DFT results

DFT (PBEsol) predicts that cadmium at the Σ7 (321)[-111] symmetric tilt grain boundary in fcc aluminum (1 solute atom per 1.19 nm²) (remark: the same calculation in r2SCAN missed its lab check) has an E_seg,min (from a bulk Al substitutional site, negative if bound) of -0.32 eV.